Calculations on an O vacancy near the SiO2/strained-Si0.5Ge0.5(001) interface, strain set by Si (0.7 Å from interface 2 in a-SiO2, coordinated by 2 Si) with hybrid DFT (HSE06) (remark: one site in one model; shallow levels aren't counted) yield an equilibrium defect charge state across the full band gap of Si0.5Ge0.5 of 0.00 e.
With HISS, we obtain for trivalent Si (bonded to one Ge, one O and one Si) with added H near the interface of the HfO2/SiO2 gate dielectric with strained Si0.5Ge0.5(001) lattice-matched to Si (Si0.5Ge0.5 side, 0.6 Å from interface 1, i.e. the upper (001) face of Si0.5Ge0.5 meeting SiO2) (remark: one site in one model; shallow levels aren't counted; a lower structure may be missing) an equilibrium defect charge state across the full band gap of Si0.5Ge0.5 of 0.00 e.